## Sr2PtH4 in I4/mmm, -2% biaxial strain in the (001) plane
HSE06 results
strain perpendicular to the (001) plane: 1.095 %

## MoNb2W3 in #123
r²SCAN results
lattice parameter a: 3.200 Å
c lattice constant: 9.642 Å
crystallographic density Dx: 14.01 g/cm^3
average nearest-neighbour interatomic distance: 2.764 Å

## CsRbAgSb in Ama2, +1.5% biaxial strain in the (001) plane
PBEsol results
remark: without LO-TO splitting
highest phonon wavenumber at q = 0 (without LO–TO splitting): 188 1/cm

## RbZnGaBr6 in P312
r2SCAN+D3(BJ)+SOC results
formation energy from the elements: -1.33 eV atom⁻¹

## rutile ruthenium dioxide
LDA results
lowest optical-branch frequency at the BZ center (negative for an imaginary mode): 177.7 1/cm

## TiPd2Zn in #123
HSE06 results
calculated bandgap energy: 0.00 eV

## KLu2NbO6 in #12
r2SCAN+D3(BJ) results
remark: doubtful: it includes the strain energy of another functional's geometry
formation energy from the elements: -3.31 eV atom⁻¹

## BaCu2SnS2Se2 in #5
HSE06 results
calculated bandgap energy: 1.80 eV
measured: BaCu2SnS2Se2 (P31): band gap = 1.63 eV

## BiCuO2 in #194
r²SCAN results
mh* (harmonic average over directions): 1.514 mₑ

## GeO2 (germanium dioxide) in #14
DD-r2SCANH results
calculated direct band gap: 8.045 eV
measured: GeO2 (rutile, P42/mnm): band gap = 4.68 eV

## LaNiBi in #216, +3.6% shear deformation between [001] and [110]
LDA results
lowest optical-branch frequency at the BZ center (negative for an imaginary mode): 111.8 1/cm

## NaAlSnS4 in I-4
r2SCAN+SOC results
V/N: 25.9 Å3/atom